First-principles data

| compound | space group | method | per-axis rms displacement of Mo atoms from equilibrium at 0 K [Å] | per-axis rms displacement of Zn atoms from equilibrium at 0 K [Å] |
|---|---|---|---|---|
| MoZn$_6$ | No. 225 | r²SCAN | 0.032 | 0.046 |